| Compound | System | Theory | Remark | Common logarithm of an upper bound on the high-pressure-limit rate constant in s⁻¹ at 200 °C | Common logarithm of an upper bound on the high-pressure-limit rate constant in s⁻¹ at 300 °C | Common logarithm of an upper bound on the high-pressure-limit rate constant in s⁻¹ at 400 °C |
|---|---|---|---|---|---|---|
| gas-phase reaction Ag(hfac)(PMe3) → Ag(hfac) + PMe3 | hfac: hexafluoroacetylacetonato | a collision-limit estimate on ωB97M-V//PBE0-D3(BJ) | not checked against measurements | 0.2 | 3.3 | 5.5 |
| gas-phase reaction CuF → Cu + F | - | a collision-limit estimate on ωB97M-V//PBE0-D3(BJ) | not checked against measurements | -30.5 | -22.6 | -17.0 |
| the gas-phase reaction ZnMeBr → ZnMe + Br | - | a collision-limit estimate on ωB97M-V//PBE0-D3(BJ) | not checked against measurements | -27.0 | -19.4 | -14.1 |
| gas-phase reaction Ru(iPr-amd)2 → Ru(iPr-amd) + iPr-amd | iPr-amd: N,N'-diisopropylacetamidinato | a collision-limit estimate on ωB97M-V//PBE0-D3(BJ) | not checked against measurements; a ground state's spin is unsure | -24.5 | -16.4 | -10.7 |